Simulation summary

otherwise hydrogen-covered silicon (001)-(2×1) surface with SB steps in the nonrebonded configuration, reaction Si2H6(g) → Si2H5* + H* (dissociative adsorption) at two neighbouring atoms of a step's edge (bare Si and bare Si), periodic surface cell, 4.73 nm² by r²SCAN+rVV10 (remark: this method missed its lab check on barriers; a spin crossing wasn't calculated; its electronic state is in doubt) -> energy barrier measured from the adsorbed state 0.20 eV, transition-state energy relative to the separated reactants -0.18 eV, reverse barrier height E_b,rev 2.28 eV, energetic span δE, max(E_j − E_i) with state j after state i 0.20 eV
OH-terminated α-cristobalite SiO₂(101), 4.9 single SiOH/nm², reaction O-SiMe2(NMe2)* + H2O2 → O-SiMe(NMe2)(OMe)* + H2O (oxidant's insertion; following O-H* + SiMe2(NMe2)2 → O-SiMe2(NMe2)* + HNMe2; the grafted Si is bonded to one O of the surface), periodic surface cell, 1.63 nm² by HSE06-D3(BJ)//r²SCAN+rVV10 (remark: not checked against measurements; a structure isn't fully relaxed) -> energy barrier measured from the adsorbed state 2.39 eV, transition-state energy relative to the separated reactants 1.73 eV, energy barrier of the reverse surface reaction, from adsorbed products 6.05 eV
OH-terminated α-Al₂O₃(0001) with a bridging-OH coverage of 15.3 per nm², reaction O-H* + SiH3(NSi2H6) → O-SiH3* + disilazane (first ligand exchange), periodic surface cell, 1.37 nm² by HSE06-D3(BJ)//r²SCAN+rVV10 (remark: r2SCAN+rVV10 missed its lab check on barriers) -> energy barrier measured from the adsorbed state 0.81 eV, transition-state energy relative to the separated reactants 0.03 eV, energy barrier of the reverse surface reaction, from adsorbed products 1.47 eV, overall reaction barrier, maximum energy rise from any state to a subsequent state, including product desorption 0.98 eV
Si0.5Ge0.5(100)-(2×1), with one Cl on each dimer atom, etch step (*Si)2(*SiCl)GeCl + Cl2(g) → (*Si)2GeCl2 + *SiCl2 (Cl2 breaking the Ge-Si dimer bond), at a site where one Ge atom starts bonded to Cl at 2.16, Si at 2.40, Si at 2.41, Si at 2.46 Å, 1.22 nm² cell by HSE06-D3(BJ)//r²SCAN+rVV10 (remark: r2SCAN+rVV10 missed its lab check on barriers; a lower path may exist; one random arrangement of the alloy) -> energy barrier from the adsorbed state 1.59 eV, transition-state energy relative to the separated reactants 1.39 eV, transition-state energy relative to the final state, E_TS − E_FS 2.91 eV, highest overall barrier between any state and a later state on the energy profile 1.59 eV
otherwise H-covered Ge(110), reaction SiH3CH3(g) → SiH3* + CH3* (dissociative adsorption) at two bonded surface atoms (bare Ge and bare Ge), 1.36 nm² cell by rev-vdW-DF2//r²SCAN+rVV10 (remark: r2SCAN+rVV10 missed its lab check on barriers) -> energy barrier measured from the adsorbed state 1.69 eV, transition-state energy relative to the separated reactants 1.33 eV, reverse barrier height E_b,rev 2.44 eV, energetic span δE, max(E_j − E_i) with state j after state i 1.69 eV
amorphous HfO2 with 6.7 OH per nm², reaction O-H* + BuCN → O-(BuCN·H)* (BuCN = pentanenitrile), 1.19 nm² cell by rev-vdW-DF2//r²SCAN+rVV10 (remark: r2SCAN+rVV10 missed its lab check on barriers; one patch of a glass that a learned potential made) -> reaction barrier from the adsorbed state 1.32 eV, transition-state energy relative to the separated reactants 0.36 eV
Ti(0001) with 7.6×10¹⁴ cm⁻² F adsorbed on the terrace, etch step *TiF + *F → TiF2(g) (the Ti is an adatom, and takes F from the terrace), 1.19 nm^2 surface supercell by RPBE//r²SCAN+rVV10 (remark: not checked against measurements; its electronic state is in doubt; r2SCAN+rVV10's magnetism here may be an artefact; the initial surface has a lower form) -> activation energy barrier 0.41 eV
amorphous Si3N4 with 4.3 NH2 and 4.3 NH per nm², reaction N-H* + Mo(PhEt)2 → N-Mo(PhEt)(PhEt·H)* (Mo(PhEt)2 = bis(ethylbenzene)molybdenum), 1.16 nm² cell by ωB97M-V//r²SCAN+rVV10 (remark: r2SCAN+rVV10 missed its lab check on barriers; a lower path may exist; crowded by its periodic images; its edge-sharing tetrahedra may be unusually reactive; one patch of a glass that a learned potential made; the slab has a lower form) -> reaction barrier from the adsorbed state 2.31 eV
clean (100) surface of TiN, reaction MoOCl4 → MoOCl3* + Cl* at a full inhibitor layer of butylphosphonic acid (bound by BuPO3H2 → PC4H10O3* + ½ H2; 5.6 per nm²), simulation cell cross-section 1.78 nm² by r²SCAN+rVV10 (remark: not checked against measurements; a surface atom is drawn up, over an unknown barrier; from a constrained structure, not a true saddle; its electronic state is in doubt; the adsorbed precursor is ionized, so this holds only at about one per cell) -> reaction barrier from the adsorbed state 6.04 eV